| formula | case | functional | remark | E_ads of both co-adsorbed molecules before reaction (negative if bound) [eV] | ΔE_rxn from the separated reactants to the adsorbed products, prior to desorption [eV] |
|---|---|---|---|---|---|
| α-cristobalite SiO2(101) with 4.9 single silanols per nm² | reaction O-H* + SiMe3Cl + NH3 → O-SiMe3* + NH3·HCl (first ligand exchange), 1.63 nm² cell | r2SCAN+rVV10 | not checked against measurements | -1.23 | -1.79 |